Computed values

Q: What does PET-OMAD-S (machine-learned potential) give for Cd2ZnBe3S4Se2 in P1?
A: The K_0 is 73 GPa.